transition-state theory on rev-vdW-DF2//r2SCAN+rVV10 run on amorphous HfO₂ surface bearing 6.7 OH groups per nm², reaction O-H* + Si3H8 → O-SiH(SiH3)2* + H2, 1.19 nm² cell, gas at 10 Pa (remark: this method missed its lab check on sticking probabilities; one patch of a glass that a learned potential made) finished: log10 of the net rate per site in s⁻¹ at 150 °C, ignoring competing reactions = -6.1, log10 of the net rate per site in s⁻¹ at 250 °C, ignoring competing reactions = -5.3, log10 of the net rate per site in s⁻¹ at 350 °C, ignoring competing reactions = -4.7, log10 of the net rate per site in s⁻¹ at 450 °C, ignoring competing reactions = -4.3